First-principles data

MS-PBEl predicts that a sheet of AgP2F12 has a work function of 9.46 eV. AM05 gives a (100)-oriented film of LaZnGa3 (about 9 Å thick, with aluminum in place of the outermost gallium) a work function of 3.73 eV. r²SCAN gives the (1 0 0) Fe2TlSe2 surface [I4/mmm, tetragonal] (3.6 Å thick layer) a work function of 4.43 eV. r2SCAN+SOC gives the (10-10) RhAl2 surface [P-62m, hexagonal] (6.1 Å thick layer) a work function of 4.63 eV. HSE06 predicts that the (11-20) Mg4Pt2GaGe surface [P-6m2, hexagonal] (10.9 Å thick layer) has a work function of 4.25 eV. PBEsol gives a (001)-oriented film of Mn2Zn5 (film thickness ca. 10 Å, Miller–Bravais indices {11-23} in the hexagonal parent, Fe substitution at the outermost Mn positions) a work function of 4.15 eV. SG4 gives the (1 1 0) tantalum dioxide surface [I4_1/a, tetragonal] (3.4 Å thick layer) a work function of 5.22 eV. N12 predicts that the (1 0 0) HfZrSn surface [P4/nmm, tetragonal] (4.1 Å thick layer) has a work function of 3.47 eV. PBEsol gives the (11-20) Ti2PtAgAl2 surface [P-6m2, hexagonal] (8.8 Å thick layer) a work function of 4.73 eV. PBEsol gives the (1 0 0) Pt4In surface [I4/m, tetragonal] (6.3 Å thick layer) a work function of 5.09 eV. rev-vdW-DF2 gives the (111) surface of Mn3Ir [Pm-3m] (6.2 Å film) (remark: doubtful) a work function of 5.29 eV. PBEsol gives the (1 0 0) MnFe3Co surface [Cmmm, orthorhombic] (7.9 Å thick layer) (remark: doubtful) a work function of 4.94 eV. PBEsol predicts that the (1 0 0) Ta3W2Mo3 surface [Immm, orthorhombic] (6.4 Å thick layer) (remark: doubtful: the cells may differ in a second way, such as a distortion that only some of them made, so their differences needn't come from the stated change) has a work function of 4.09 eV. rev-vdW-DF2 gives the (10-11) Mg2ScPd2 surface [P-3m1, trigonal] (12.7 Å thick layer) a work function of 3.62 eV. r2SCAN+SOC gives a (001)-oriented film of LuSn2 (about 8 Å thick, with scandium in place of the outermost lutetium) a work function of 4.09 eV. HSE06 gives the (1 0 0) Co3AlSi5 surface [C2/c, monoclinic] (11.4 Å thick layer) a work function of 4.96 eV. HSE06+D3(BJ) gives a two-dimensional (2D) nanosheet of PdTaF6 [C2/m, monoclinic] (1-layer) a work function of 6.03 eV. r2SCAN+rVV10 gives the (1 0 1) MoRu3Si2 surface [P4/mmm, tetragonal] (11.0 Å thick layer) a work function of 4.42 eV. OFR2 predicts that a two-dimensional (2D) nanosheet of HfTaS2Se2 [Cm, monoclinic] (1-layer) (remark: doubtful) has a work function of 4.85 eV. HSE06 gives the (1 0 0) SnHgS2 surface [P-1, triclinic] (11.2 Å thick layer) (remark: doubtful) a work function of 5.22 eV. TM predicts that a two-dimensional (2D) nanosheet of Zr2TiSnTe8 [P2/m, monoclinic] (2 layers thick) has a work function of 5.16 eV. r2SCAN+D3(BJ) predicts that the (100) surface of Y2Cu2O5 [C2/m] (17.2 Å film) has a work function of 4.92 eV. r²SCAN gives the (001) surface of layered perovskite Sr2RuO4 [I4/mmm] (12.7 Å film) a work function of 2.54 eV. r2SCAN+rVV10 gives the (1 0 0) BaAu2BiSb surface [P4/nmm, tetragonal] (4.9 Å thick layer) (remark: doubtful) a work function of 3.38 eV.